Cl_O defect in melt-quenched amorphous InGaZnO4 (quench rate: 270 K/ps), Fermi energy set to the CBM, with respect to ½Cl2 and ½O2
functional: DD-PBE0
remark: a learned potential made the glass; not checked against measurements
standard deviation of the formation energy over sites, charge state +1: 0.77 eV

N-for-O substitution in amorphous In-Ga oxide with 1 In to every 1 Ga, Fermi energy set to the CBM, with respect to ½N2 and ½O2
functional: HSE06 hybrid DFT
remark: a learned potential made the glass; not checked against measurements, and a related check on crystals missed; a single hole may be bound too weakly
standard deviation of the formation energy over sites, charge state 0: 0.17 eV

single hydrogen atom at an oxygen vacancy site in amorphous In-Ga-Zn oxide, cation ratio In:Ga:Zn = 4:2:3, Fermi energy set to the CBM, with respect to ½O2 and ½H2
functional: HSE06 hybrid DFT
remark: a learned potential made the glass; not checked against measurements
standard deviation of the formation energy over sites, charge state +1: 0.29 eV